Computed values

[HSE06 on r2SCAN geometries] amorphous In-Ga oxide (In:Ga = 1:2), O atom (bonded to 2 In and 1 Ga; 3.79 Å from the defect) at an O vacancy (charge +2; the missing O was bonded to 3 Ga; nearest metals Ga at 1.8 Å, Ga at 2.1 Å, Ga at 2.8 Å, In at 3.1 Å and Ga at 3.5 Å) (remark: such values missed their lab check; a learned potential made the glass): ¹⁷O quadrupole coupling constant (C_Q) = 4.64 MHz
[LAK on r2SCAN geometries] a-In–Ga–Zn–O with cation ratio In:Ga:Zn = 3:2:1, O atom (bonded to 2 In and 2 Zn; 3.96 Å from the defect) at interstitial H (charge -1; as a hydroxyl; nearest metals Ga at 2.4 Å, Ga at 2.5 Å, In at 2.6 Å, In at 2.9 Å and Ga at 3.3 Å) (remark: such values missed their lab check; a learned potential made the glass; metals trap two of the electrons, and in HSE06 such forms are almost never as stable as charge +1; the sign means little, as η is near 1): ¹⁷O quadrupole coupling constant (C_Q) = 2.14 MHz
[HSE06 on r2SCAN geometries] a-In–Ga–Zn–O with cation ratio In:Ga:Zn = 2:1:2, O atom (bonded to 3 In and 1 Ga; 3.15 Å from the defect) at an O vacancy holding two H (charge +2; as one H on metal and a hydroxyl; the missing O was bonded to 1 In, 1 Ga and 1 Zn; nearest metals Ga at 1.7 Å, In at 2.3 Å, Zn at 2.4 Å, In at 3.3 Å and Zn at 3.4 Å) (remark: such values missed their lab check; a learned potential made the glass; the sign means little, as η is near 1): ¹⁷O quadrupole coupling constant (C_Q) = 3.71 MHz
[r2SCAN] a-In–Ga–Zn–O with cation ratio In:Ga:Zn = 4:1:1, O atom (bonded to 3 In and 2 Zn; 3.43 Å from the defect) at interstitial H (charge +1; as a hydroxyl; nearest metals Zn at 2.5 Å, In at 2.6 Å, In at 2.6 Å, In at 3.3 Å and Zn at 3.4 Å) (remark: such values missed their lab check; a learned potential made the glass): ¹⁷O quadrupole coupling constant (C_Q) = -1.88 MHz, EFG tensor asymmetry = 0.70
[r2SCAN] amorphous In-Ga-Zn oxide (In:Ga:Zn = 2:1:1), O atom (bonded to 4 In; 3.13 Å from the defect) at an O vacancy (charge +2; the missing O was bonded to 1 In and 2 Ga; nearest metals Ga at 1.7 Å, Ga at 2.2 Å, In at 2.3 Å, Zn at 3.1 Å and In at 3.3 Å) (remark: such values missed their lab check; a learned potential made the glass; includes a lasting rearrangement of the glass): ¹⁷O quadrupole coupling constant (C_Q) = -2.49 MHz, EFG tensor asymmetry = 0.40
[LAK on r2SCAN geometries] amorphous In-Ga oxide (In:Ga = 3:1), O atom (bonded to 4 In; 2.80 Å from the defect) at an O vacancy holding two H (charge +2; as one H on metal and a hydroxyl; the missing O was bonded to 4 In; nearest metals In at 2.2 Å, In at 2.2 Å, In at 2.2 Å, In at 2.7 Å and In at 3.8 Å) (remark: such values missed their lab check; a learned potential made the glass): ¹⁷O quadrupole coupling constant (C_Q) = 1.44 MHz
[r2SCAN] a-In–Ga–Zn–O with cation ratio In:Ga:Zn = 1:3:6, O atom (bonded to 1 Ga and 3 Zn; 3.43 Å from the defect) at interstitial H (charge -1; as a hydroxyl; nearest metals Ga at 2.3 Å, Zn at 2.3 Å, Zn at 2.6 Å, Zn at 2.7 Å and Zn at 2.8 Å) (remark: such values missed their lab check; a learned potential made the glass; metals trap two of the electrons, and in HSE06 such forms are almost never as stable as charge +1): ¹⁷O quadrupole coupling constant (C_Q) = 2.53 MHz, EFG tensor asymmetry = 0.49
[LAK on r2SCAN geometries] amorphous ternary oxide containing gallium and zinc in a mole ratio of 2 to 1, O atom (bonded to 2 Ga and 1 Zn at 1.86 to 1.92 Å), melt-quench model no. 5, without defects (remark: such values missed their lab check; a learned potential made the glass): ¹⁷O quadrupole coupling constant (C_Q) = 2.43 MHz
[HSE06 on r2SCAN geometries] low-density non-crystalline InGaZnO₄ (mass density 4.75 g/cm³), O atom (bonded to 2 In and 1 Ga; 3.39 Å from the defect) at an O vacancy (charge 0; the missing O was bonded to 2 In and 1 Ga; nearest metals Ga at 1.4 Å, In at 2.0 Å, In at 2.0 Å, Ga at 3.1 Å and Zn at 3.1 Å) (remark: such values missed their lab check; a learned potential made the glass): ¹⁷O quadrupole coupling constant (C_Q) = 4.53 MHz
[r2SCAN] amorphous In-Ga-Zn oxide (In:Ga:Zn = 3:1:1), O atom (bonded to 3 In and 1 Zn; 2.73 Å from the defect) at interstitial H (charge -1; as H on metal; nearest metals In at 1.8 Å, In at 2.3 Å, In at 2.7 Å, In at 3.0 Å and Ga at 3.2 Å) (remark: such values missed their lab check; a learned potential made the glass; usually not the lowest form at this charge): ¹⁷O quadrupole coupling constant (C_Q) = 2.89 MHz, EFG tensor asymmetry = 0.26
[HSE06 on r2SCAN geometries] amorphous In₂O₃, O atom (bonded to 4 In; 3.06 Å from the defect) at an O vacancy holding two H (charge +2; as one H on metal and a hydroxyl; the missing O was bonded to 3 In; nearest metals In at 2.2 Å, In at 2.3 Å, In at 2.4 Å, In at 3.2 Å and In at 3.2 Å) (remark: such values missed their lab check; a learned potential made the glass): ¹⁷O quadrupole coupling constant (C_Q) = -0.63 MHz
[LAK on r2SCAN geometries] a-In–Ga–Zn–O with cation ratio In:Ga:Zn = 1:2:1, O atom (bonded to 1 In and 2 Ga; to 2 In and 2 Ga without the defect; 3.07 Å from the defect) at an O vacancy with one H 2.3 Å away (charge -1; as H on metal; the missing O was bonded to 1 In, 2 Ga and 1 Zn; the metals nearest to the vacant site are Ga at 1.6 Å, In at 1.7 Å, Ga at 2.5 Å, Zn at 2.6 Å and In at 3.7 Å) (remark: such values missed their lab check; a learned potential made the glass; metals trap two of the electrons, and in HSE06 such forms are almost never as stable as charge +1): ¹⁷O quadrupole coupling constant (C_Q) = 3.96 MHz
[r2SCAN] amorphous ternary oxide containing indium and gallium in a mole ratio of 2 to 1, O atom (bonded to 2 In and 1 Ga; 3.52 Å from the defect) at an O vacancy holding one H (charge +1; as H on metal; the missing O was bonded to 4 In; nearest metals In at 2.1 Å, In at 2.1 Å, In at 2.4 Å, In at 2.5 Å and Ga at 3.4 Å) (remark: such values missed their lab check; a learned potential made the glass; the sign means little, as η is near 1): ¹⁷O quadrupole coupling constant (C_Q) = 3.21 MHz, EFG tensor asymmetry = 0.94
[LAK on r2SCAN geometries] amorphous In-Zn oxide (In:Zn = 1:5), O atom (bonded to 2 In and 3 Zn at 2.10 to 2.41 Å), defect-free, quenched sample 6 (remark: such values missed their lab check; a learned potential made the glass): ¹⁷O quadrupole coupling constant (C_Q) = 1.45 MHz
[r2SCAN with semicore states] a-In–Ga–Zn–O with cation ratio In:Ga:Zn = 2:1:3, O atom (bonded to 2 Ga and 1 Zn at 1.84 to 2.00 Å), melt-quench model no. 6, without defects (remark: such values missed their lab check; a learned potential made the glass): ¹⁷O quadrupole coupling constant (C_Q) = 4.03 MHz
[LAK on r2SCAN geometries] a-In–Ga–Zn–O with cation ratio In:Ga:Zn = 2:3:1, O atom (bonded to 2 Ga and 1 Zn; 1.84 Å from the defect) at interstitial H (charge -1; as a hydroxyl; nearest metals Zn at 2.3 Å, Ga at 2.5 Å, In at 2.7 Å, In at 3.0 Å and Ga at 3.1 Å) (remark: such values missed their lab check; a learned potential made the glass; it may ionize in a larger cell; metals trap two of the electrons, and in HSE06 such forms are almost never as stable as charge +1; includes a lasting rearrangement of the glass): ¹⁷O quadrupole coupling constant (C_Q) = -4.84 MHz
[LAK on r2SCAN geometries] amorphous ternary oxide containing gallium and zinc in a mole ratio of 1 to 1, O atom (bonded to 3 Ga; 2.75 Å from the defect) at interstitial H (charge -1; as a hydroxyl; nearest metals Zn at 2.5 Å, Ga at 2.6 Å, Ga at 2.6 Å, Zn at 2.7 Å and Zn at 2.9 Å) (remark: such values missed their lab check; a learned potential made the glass; metals trap two of the electrons): ¹⁷O quadrupole coupling constant (C_Q) = 5.43 MHz
[r2SCAN with semicore states] amorphous ternary oxide containing indium and zinc in a mole ratio of 5 to 1, O atom (bonded to 4 In at 2.10 to 2.35 Å), melt-quench model no. 6, without defects (remark: such values missed their lab check; a learned potential made the glass): ¹⁷O quadrupole coupling constant (C_Q) = 1.54 MHz
[LAK on r2SCAN geometries] a-In–Ga–Zn–O with cation ratio In:Ga:Zn = 1:3:2, O atom (bonded to 1 In and 2 Ga at 1.84 to 2.22 Å), melt-quench model no. 8, without defects (remark: such values missed their lab check; a learned potential made the glass): ¹⁷O quadrupole coupling constant (C_Q) = 4.03 MHz
[r2SCAN with semicore states] a-In–Ga–Zn–O with cation ratio In:Ga:Zn = 1:1:4, O atom (bonded to 1 In, 1 Ga and 2 Zn at 1.89 to 2.14 Å), melt-quench model no. 5, without defects (remark: such values missed their lab check; a learned potential made the glass): ¹⁷O quadrupole coupling constant (C_Q) = 3.77 MHz
[r2SCAN] amorphous ternary oxide containing gallium and zinc in a mole ratio of 5 to 1, O atom (bonded to 3 Ga; 3.18 Å from the defect) at interstitial H (charge +1; as a hydroxyl; nearest metals Ga at 2.4 Å, Zn at 2.5 Å, Ga at 3.0 Å, Ga at 3.1 Å and Ga at 3.2 Å) (remark: such values missed their lab check; a learned potential made the glass): ¹⁷O quadrupole coupling constant (C_Q) = 5.48 MHz, EFG tensor asymmetry = 0.14
[LAK on r2SCAN geometries] amorphous In-Ga-Zn oxide (In:Ga:Zn = 1:4:1), O atom (bonded to 2 Ga and 1 Zn; to 3 Ga and 1 Zn without the defect; 2.78 Å from the defect) at an O vacancy holding one H (charge -1; as H on metal; the missing O was bonded to 1 In and 3 Ga; nearest metals Ga at 1.8 Å, Ga at 2.0 Å, In at 2.5 Å, Ga at 2.5 Å and Ga at 3.1 Å) (remark: such values missed their lab check; a learned potential made the glass; metals trap two of the electrons, and in HSE06 such forms are almost never as stable as charge +1): ¹⁷O quadrupole coupling constant (C_Q) = 4.03 MHz
[LAK on r2SCAN geometries] a-In–Ga–Zn–O with cation ratio In:Ga:Zn = 1:1:2, O atom (bonded to 2 Ga and 1 Zn; 3.24 Å from the defect) at an O vacancy (charge 0; the missing O was bonded to 2 Ga and 1 Zn; nearest metals Ga at 1.5 Å, Ga at 1.7 Å, Zn at 2.0 Å, Zn at 3.5 Å and Ga at 3.6 Å) (remark: such values missed their lab check; a learned potential made the glass): ¹⁷O quadrupole coupling constant (C_Q) = 4.52 MHz
[LAK on r2SCAN geometries] amorphous Ga₂O₃, O atom (bonded to 3 Ga; 3.43 Å from the defect) at an O vacancy holding two H (charge +2; as one H on metal and a hydroxyl; the missing O was bonded to 3 Ga; nearest metals Ga at 1.7 Å, Ga at 2.1 Å, Ga at 2.9 Å, Ga at 3.3 Å and Ga at 3.4 Å) (remark: such values missed their lab check; a learned potential made the glass): ¹⁷O quadrupole coupling constant (C_Q) = 5.65 MHz